Calculated properties

According to DFT-PBE, Gd3GaO6 (Cmc21) has a net moment of 0.00 μB per atom.

At the HSE06+D3 level, LaBiS3 (Pnma) shows a calculated least direct gap of 1.87 eV, a density of 6.37 g/cm³ and an energy above competing phases of 14 meV/atom.

At the DFT (r2SCAN) level, FeBe (P4/mmm) shows a largest atomic moment of 2.38 μB, a size of the spin polarisation at Fermi level of 48 % and a lead of parallel spins over the best other order of 58 meV per magnetic atom.

According to DFT (r2SCAN), CsSrBi (Pnma) has a calculated least direct gap of 1.39 eV.

According to r²SCANh, Lu2CdO4 (Fd-3m) has a volume of 14.6 Å³ per atom.

According to hybrid DFT (HSE06), gamma-Li3PS4 has a calculated band gap of 3.91 eV.

At the r²SCAN+rVV10 level, Cs2AgBi (Cmme) shows a volume of 43.9 Å³ per atom.

According to HSEsol, Li3BiO3 (R-3) has an energy of formation of -1.58 eV per atom.

According to hybrid DFT (HSE06), CmBO3 (P2_1/m) has a calculated least direct gap of 5.94 eV.

At the DFT (r2SCAN) level, Ce2Ni3Zn14 (R-3m) shows a volume of 15.2 Å³ per atom.

According to DFT (r2SCAN), KBe2(BO3)F2 (R32) has a density of 2.44 g/cm³, an energy above competing phases of -26 meV/atom and a cohesive energy of 5.81 eV/atom. In experiments on KBe2(BO3)F2 (R32), the density is 2.4 g/cm³ (single crystal).

At the DFT (r2SCAN) level, Mn6Ir2N (P4/mmm) shows an energy of formation of -0.44 eV per atom.

According to HSE06 with spin-orbit coupling, α-CsCl (Pm-3m) has a valley splitting of the valence edge in HSE06 of 0.000 meV and an excess of the least direct gap over the band gap with spin-orbit coupling in HSE06 of 0.00 eV.

According to rev-vdW-DF2, K2Mg2BiSb (P4mm) has a volume of 32.4 Å³ per atom.

At the DFT (r2SCAN) level, ThOsIrBeSi (P2_1/m) (no spin) shows a volume of 16.4 Å³ per atom.

According to r²SCAN+rVV10, GeTa4Te4 (Ibam) has a calculated band gap of 0.00 eV.